SevenNet-l3i5 (machine-learned potential) gives Ge3P4 (I-43d) an E_form of 0.16 eV per atom.